Simulation summary

intermetallic ScAg<sub>2</sub>Al<sub>3</sub> [#191]; PBEsol; volume: 17.6 Å³ per atom
InGa<sub>4</sub>As<sub>5</sub> (indium gallium arsenide) [#8]; PBEsol; volume: 23.7 Å³ per atom